Simulation summary

r²SCAN+rVV10 predicts that a (110) slab of MgAgAs-type BiPtPr has a WF of 3.5 eV.

r²SCAN predicts that a (010) slab of Ti₂ZnO (titanium zinc oxide) in Cmcm has a WF of 3.3 eV.